| compound | case | functional | As-Si distance at the transition state (a bond that the reaction forms) [Å] | H-H distance at the transition state (a bond that the reaction forms) [Å] | As-H distance at the transition state (a bond that the reaction breaks) [Å] | Si-H distance at the transition state (a bond that the reaction breaks) [Å] | lower bound on the transition state's imaginary frequency [cm-1] |
|---|---|---|---|---|---|---|---|
| Si(001)-(2×1)-H surface with SB steps (unrebonded) | reaction AsH3(g) + H* → AsH2* + H2(g) (exchange with a surface group; the two bonds swap partners) at a surface Si atom at a step's edge, A = 4.73 nm² per surface cell | r2SCAN+rVV10 | 2.84 | 0.93 | 1.86 | 1.85 | 857 |